{"formula": "HgMgTe2", "sg": "P3m1", "xc": "DFT (LDA)", "enthalpy of formation [eV atom⁻¹]": -0.49}
{"formula": "Pd3Pt3Ge8", "sg": "Pm", "case": "Pm order with 75% unlike pairs", "xc": "DFT-PBEsol", "enthalpy of formation [eV atom⁻¹]": -0.37}